First-principles data

Within B3LYP-D4/C-PCM with no outer waters, [Cu(C2H7NO)2(H2O)2]²⁺ in aqueous solution (octahedral, doublet, ligand bound by 2 alcohol OH and 2 amine N, protonated at coordinated alcohol O ×2; ligand, in any protonation state: ethanolamine) is found to have a bond length from Cu to the ligand's amine N of 1.995 Å, a shortest bond length from Cu to the ligand's alcohol OH of 2.216 Å, a longest bond length from Cu to the ligand's alcohol OH of 2.231 Å, a shortest bond length from Cu to water of 2.224 Å and a longest bond length from Cu to water of 2.241 Å.